First-principles data

| Formula | Symmetry | Case | Theory | Remark | Result |
|---|---|---|---|---|---|
| tetragonal ordered LiCl0.5Br0.5 | P-4m2 | neutral vacancy on the Br sublattice (V_{Br}), simulation box of 32 atoms | LC-ωPBE | doubtful | calculated max. energy gap near E_F 5.938 eV |
| Al3BP3As | Pmm2 | Sn substituting for P (next to 2 Al and 2 B), 1 in 12 | evGW@r2SCAN | - | calculated max. energy gap near E_F 0.439 eV; calculated gap between the highest occupied and lowest unoccupied levels 0.439 eV |